First-principles data

With HSE06 ΔSCF on r²SCAN+rVV10 geometries, we obtain for a C atom (bonded to 3 H and N; one of 4 alike) of intact adsorbed SiMe2(NMe2)2 on fluorine-terminated (101) surface of α-cristobalite SiO2 with 4.9 F atoms/nm² (adsorbate coverage of 0.61 per nm²) (remark: its lab check passed, but had no case like this) a core-level C 1s binding energy (from the vacuum level of the adsorbate-free surface, calibrated to one measured line) of 291.93 eV.
With HSE06 ΔSCF on r²SCAN+rVV10 geometries, we obtain for a C atom (in a molecule with no bond to the surface; bonded to 3 H and C; one of 4 alike) of intact adsorbed SiH3(NiPr2) on a-InGaZnO4 with OH coverage of 6.9 nm⁻² (adsorbate coverage of 0.86 per nm²) (remark: its lab check passed, but had no case like this; one small patch, and a learned potential made the glass; the surface is metastable, as it has a lower form) a core-level C 1s binding energy (from the vacuum level of the adsorbate-free surface, calibrated to one measured line) of 289.73 eV.
With RPBE ΔSCF on r²SCAN+rVV10 geometries, we obtain for a C atom (bonded to 2 H, and to N and Ti of the surface) of intact adsorbed CH2 on clean TiN(100) slab (adsorbate coverage of 0.86 per nm²) (remark: its lab check passed, but had no case like this) a core-level C 1s binding energy (from the Fermi level, calibrated to one measured line) of 284.74 eV.
With HSE06 ΔSCF on r²SCAN+rVV10 geometries, we obtain for a C atom (bonded to 2 H and O, and to O of the surface) of intact adsorbed HCHO on hydroxylated (-111) face of monoclinic-phase HfO2 bearing 2.3 terminal and 2.3 bridging OH groups per square nanometer (adsorbate coverage of 0.76 per nm²) (remark: its lab check passed, but had no case like this; a bond of the surface opens) a core-level C 1s binding energy (from the vacuum level of the adsorbate-free surface, calibrated to one measured line) of 292.50 eV.
Calculations on a C atom (bonded to 2 H, N and C; one of 3 alike) of intact adsorbed NEt3 on pristine tungsten (110) substrate (adsorbate coverage of 0.88 per nm²) with r²SCAN ΔSCF on r²SCAN+rVV10 geometries (remark: its lab check passed, but had no case like this) yield a core-level C 1s binding energy (from the Fermi level, calibrated to one measured line) of 285.71 eV.
With PBEsol ΔSCF on r²SCAN+rVV10 geometries, we obtain for a C atom (bonded to H, C and 2 Co) of intact adsorbed dicobalt hexacarbonyl tert-butylacetylene on uncovered, distorted (100) face of TaN in its cubic phase (adsorbate coverage of 0.65 per nm²) (remark: its lab check passed, but had no case like this; the thin slab distorts; the surface is metastable, as it has a lower form; a lower magnetic state wasn't used; partly dissociated, with a bond stretched by over 18%; the slab is probably too thin, so it may be 0.4 eV off) a core-level C 1s binding energy (from the Fermi level, calibrated to one measured line) of 283.68 eV.
With PBEsol ΔSCF on r²SCAN+rVV10 geometries, we obtain for a C atom (bonded to 3 H and N; one of 8 alike) of intact adsorbed Hf(NMe2)4 on bare (10-10) β-Si3N4 (adsorbate coverage of 0.76 per nm²) (remark: its lab check passed, but had no case like this; at best metastable, as a reacted form is lower; a bond of the surface opens) a core-level C 1s binding energy (from the vacuum level of the adsorbate-free surface, calibrated to one measured line) of 292.53 eV.
Calculations on a C atom (bonded to 3 H and N; C-N 1.47 Å; one of 4 alike) of intact adsorbed Sn(NMe2)4 on bare Al(111) (coverage 0.91 per nm²) with r²SCAN ΔSCF on r²SCAN+rVV10 geometries (remark: its lab check passed, but had no case like this; partly dissociated, with a bond stretched by over 18%; at best metastable, as a reacted form is lower) yield a core-level C 1s binding energy (from the Fermi level, calibrated to one measured line) of 285.38 eV.
Calculations on a C atom (bonded to H and 2 C; one of 2 alike) of intact adsorbed RuCp2 on bare, unpassivated NiSi(010) (space group No. 62, Pnma setting, b shortest) (adsorbate coverage of 0.89 per nm²) with PBEsol ΔSCF on r²SCAN+rVV10 geometries (remark: its lab check passed, but had no case like this; the thin slab distorts; the surface is metastable, as it has a lower form; partly dissociated, with a bond stretched by over 18%) yield a core-level C 1s binding energy (from the Fermi level, calibrated to one measured line) of 284.23 eV.
With r²SCAN ΔSCF on r²SCAN+rVV10 geometries, we obtain for a C atom (in C2H5Zn; bonded to 3 H and C) of reacted ZnEt2 (split into C2H5ClZn (with Cl from the slab, on Cl) and C2H5 (on Ge)) on Cl:Si0.5Ge0.5(100)-(2×1) with both atoms of every dimer singly Cl-terminated (adsorbate coverage of 0.82 per nm²) (remark: its lab check passed, but had no case like this; one random arrangement of the alloy; other products may be lower) a core-level C 1s binding energy (from the vacuum level of the adsorbate-free surface, calibrated to one measured line) of 289.93 eV.
With r²SCAN ΔSCF on r²SCAN+rVV10 geometries, we obtain for a C atom (in C4H10Al; bonded to 3 H and C; one of 2 alike) of reacted AlEt3 (split into C4H10AlF (with F from the slab, on F) and C2H5 (on Si)) on Si(100)-(2×1) with two F atoms per dimer, one at each end (adsorbate coverage of 0.85 per nm²) (remark: its lab check passed, but had no case like this; other products may be lower) a core-level C 1s binding energy (from the vacuum level of the adsorbate-free surface, calibrated to one measured line) of 290.07 eV.
Calculations on a C atom (bonded to 3 H and C; one of 3 alike) of intact adsorbed GaEt3 on pristine cobalt (0001) substrate (adsorbate coverage of 1.19 per nm²) with RPBE ΔSCF on r²SCAN+rVV10 geometries (remark: its lab check passed, but had no case like this; at best metastable, as a reacted form is lower) yield a core-level C 1s binding energy (from the Fermi level, calibrated to one measured line) of 284.24 eV.
With HSE06 ΔSCF on r²SCAN+rVV10 geometries, we obtain for a C atom (bonded to 3 H and O; one of 3 alike) of intact adsorbed Si(nPr)(OMe)3 on hydroxylated anatase TiO2(001), with 4.7 terminal OH per nm² (coverage 0.78 per nm²) (remark: its lab check passed, but had no case like this; the real surface's full reconstruction is left out) a core-level C 1s binding energy (from the vacuum level of the adsorbate-free surface, calibrated to one measured line) of 292.03 eV.
Calculations on a C atom (bonded to 2 C and Co, and to Ir of the surface) of intact adsorbed dicobalt hexacarbonyl tert-butylacetylene on pristine iridium (111) substrate (adsorbate coverage of 0.63 per nm²) with RPBE ΔSCF on r²SCAN+rVV10 geometries (remark: its lab check passed, but had no case like this; partly dissociated, with a bond stretched by over 18%; at best metastable, as a reacted form is lower) yield a core-level C 1s binding energy (from the Fermi level, calibrated to one measured line) of 283.72 eV.
Calculations on a C atom (bonded to N and 3 C; one of 2 alike) of intact adsorbed Mo(NtBu)2(NMe2)2 on pristine copper (111) substrate (adsorbate coverage of 0.67 per nm²) with RPBE ΔSCF on r²SCAN+rVV10 geometries (remark: its lab check passed, but had no case like this) yield a core-level C 1s binding energy (from the Fermi level, calibrated to one measured line) of 286.23 eV.
Calculations on a C atom (bonded to 3 H and C; one of 3 alike) of intact adsorbed GaEt3 on bare MgO(100) (coverage 0.71 per nm²) with HSE06 ΔSCF on r²SCAN+rVV10 geometries (remark: its lab check passed, but had no case like this) yield a core-level C 1s binding energy (from the vacuum level of the adsorbate-free surface, calibrated to one measured line) of 289.09 eV.
With r²SCAN ΔSCF on r²SCAN+rVV10 geometries, we obtain for a C atom (bonded to 3 H and C) of intact adsorbed AlH3(NEtMe2) on hydroxylated α-Al2O3(0001) termination with 15.3 μ-OH/nm² (adsorbate coverage of 0.73 per nm²) (remark: its lab check passed, but had no case like this) a core-level C 1s binding energy (from the vacuum level of the adsorbate-free surface, calibrated to one measured line) of 289.93 eV.
Calculations on a C atom (in C2H6In; bonded to 3 H and In; one of 2 alike) of the adsorbed product of the step Ge-H* + InMe3 → Ge-InMe2* + CH4 on Ge(100)-(2×1) with two H atoms per dimer, one at each end (adsorbate coverage of 0.78 per nm²) with HSE06 ΔSCF on r²SCAN+rVV10 geometries (remark: its lab check passed, but had no case like this; the product may have lower forms) yield a core-level C 1s binding energy (from the vacuum level of the adsorbate-free surface, calibrated to one measured line) of 288.28 eV.
Calculations on a C atom (bonded to O and 2 C, and to O of the surface) of intact adsorbed acetone on bare m-ZrO2(-111) surface (adsorbate coverage of 0.75 per nm²) with PBEsol ΔSCF on r²SCAN+rVV10 geometries (remark: its lab check passed, but had no case like this; a bond of the surface opens) yield a core-level C 1s binding energy (from the vacuum level of the adsorbate-free surface, calibrated to one measured line) of 292.59 eV.
Calculations on a C atom (bonded to 3 H and C; one of 6 alike) of intact adsorbed Mo(NtBu)2(NMe2)2 on bare Mo(110) (coverage 0.65 per nm²) with r²SCAN ΔSCF on r²SCAN+rVV10 geometries (remark: its lab check passed, but had no case like this; at best metastable, as a reacted form is lower) yield a core-level C 1s binding energy (from the Fermi level, calibrated to one measured line) of 284.68 eV.
With r²SCAN ΔSCF on r²SCAN+rVV10 geometries, we obtain for a C atom (in C4H13N2OTi; bonded to 3 H and N; C-N 1.47 Å; one of 2 alike) of the adsorbed product of the step O-Ti(NMe2)3* + H2O → O-Ti(NMe2)2(OH)* + HNMe2 (earlier: Ti(NMe2)4 binds at O-H and loses NMe2 as HNMe2) on a-Ta2O5 with OH coverage of 4.7 nm⁻² (adsorbate coverage of 0.79 per nm²) (remark: its lab check passed, but had no case like this; one small patch, and a learned potential made the glass; the surface is metastable, as it has a lower form; the product may have lower forms) a core-level C 1s binding energy (from the vacuum level of the adsorbate-free surface, calibrated to one measured line) of 289.58 eV.
With PBEsol ΔSCF on r²SCAN+rVV10 geometries, we obtain for a C atom (bonded to H, N and 2 C; one of 2 alike) of intact adsorbed SiH3(NiPr2) on clean C54-TiSi2(001) slab (adsorbate coverage of 0.64 per nm²) (remark: its lab check passed, but had no case like this; the thin slab distorts; the surface is metastable, as it has a lower form; a bond of the surface opens; the hole is probably overscreened in this small cell; a charge-transfer final state, so the main line may lie higher) a core-level C 1s binding energy (from the Fermi level, calibrated to one measured line) of 286.18 eV.
With PBEsol ΔSCF on r²SCAN+rVV10 geometries, we obtain for a C atom (bonded to 3 H and C; one of 3 alike) of intact adsorbed tBuOH on pristine ruthenium (0001) substrate (adsorbate coverage of 0.99 per nm²) (remark: its lab check passed, but had no case like this) a core-level C 1s binding energy (from the Fermi level, calibrated to one measured line) of 284.48 eV.
With PBEsol ΔSCF on r²SCAN+rVV10 geometries, we obtain for a C atom (in C2H6In; bonded to 3 H and In; one of 2 alike) of the adsorbed product of the step InMe3 → InMe2* + Me* on clean (10-10) surface of wurtzite ZnO (adsorbate coverage of 0.75 per nm²) (remark: its lab check passed, but had no case like this; the product may have lower forms) a core-level C 1s binding energy (from the vacuum level of the adsorbate-free surface, calibrated to one measured line) of 289.10 eV.
With r²SCAN ΔSCF on r²SCAN+rVV10 geometries, we obtain for a C atom (bonded to 3 H and N; one of 8 alike) of intact adsorbed Hf(NMe2)4 on pristine palladium (111) substrate (adsorbate coverage of 0.95 per nm²) (remark: its lab check passed, but had no case like this) a core-level C 1s binding energy (from the Fermi level, calibrated to one measured line) of 284.80 eV.
With HSE06 ΔSCF on r²SCAN+rVV10 geometries, we obtain for a C atom (in C3H9Si; bonded to 3 H and Si; one of 3 alike) of reacted SiMe3Cl (split into C3H9Si (on O) and Cl (on In)) on hydroxylated bixbyite In2O3(111) surface with 3.4 bridging OH groups per nm² (adsorbate coverage of 0.56 per nm²) (remark: its lab check passed, but had no case like this; other products may be lower) a core-level C 1s binding energy (from the vacuum level of the adsorbate-free surface, calibrated to one measured line) of 287.89 eV.
With PBEsol ΔSCF on r²SCAN+rVV10 geometries, we obtain for a C atom (in C5H5; bonded to H and 2 C, and to Pt of the surface; one of 3 alike) of the adsorbed product of the step RuCp2 → Ru(C5H5)* + C5H5* on (111) surface of platinum with 25% of its fcc hollows occupied by oxygen in a 2×2 superstructure (adsorbate coverage of 0.94 per nm²) (remark: its lab check passed, but had no case like this; the program warned about the relaxation's electronic state; the product may have lower forms) a core-level C 1s binding energy (from the Fermi level, calibrated to one measured line) of 283.88 eV.